Simulation summary

In4SbBi3 in Pmma, Pmma order with 50% unlike pairs; DFT-PBE; configurational energy relative to the ordered Pmma structure containing 25% unlike pairs: 1.082 meV/atom